Simulation summary

vdW-DF2 predicts that trimethylaluminum (TMA) adsorbed on clean Re(0001) (adsorbed as the whole molecule, 0.95 per square nanometre) has a shortest bond from adsorbate Al to surface Re of 2.74 Å.